{"compound": "monoclinic copper zinc gallium sulfide Cu₂ZnGa₂S₅", "space_group": "Cm", "system": "-1.2% (010) biaxial strain", "method": "r2SCAN", "effective mass of electrons [m_e]": 0.19}
{"compound": "rhombohedral rubidium silver fluoride RbAgF₆", "space_group": "R3̄", "method": "r2SCAN", "remark": "doubtful: two programs disagree under PBEsol", "effective mass of electrons [m_e]": 5.17}
{"compound": "Cu2ZnSnO4", "space_group": "P-1", "system": "P-1 order", "method": "r2SCAN", "effective mass of electrons [m_e]": 0.49}
{"compound": "WSSe", "space_group": "Pm", "method": "rev-vdW-DF2", "remark": "doubtful", "effective mass of electrons [m_e]": 0.50}
{"compound": "monoclinic As3 Be2 N1 Si2", "space_group": "C2", "method": "PBEsol", "effective mass of electrons [m_e]": 0.28}
{"compound": "PdS2Br6", "space_group": "P-1", "system": "at 8 GPa", "method": "r²SCAN+rVV10", "effective mass of electrons [m_e]": 0.41}
{"compound": "cubic calcium zirconium palladium oxide Ca₂ZrPdO₆", "space_group": "Fm3̄m", "method": "OFR2", "remark": "doubtful", "effective mass of electrons [m_e]": 0.38}
{"compound": "triclinic C₁₀H₁₂P₂O₄", "space_group": "P1̄", "system": "pressurized to 0.5 GPa", "method": "SOGGA11", "effective mass of electrons [m_e]": 2.20}